DFT results

Within rigid-ion Morse (force field), X2-scandium oxyorthosilicate (-0.75% biaxial strain in the (001) plane) is found to have an energy relative to the unstrained cell of 1.222 meV/atom and a mean in-plane stress, positive in tension of -2.180 GPa.
Ba7FeBi2O2 (I4/mmm) was studied in GGA-PBEsol (remark: doubtful), where its formation energy equals -1.1 eV per atom.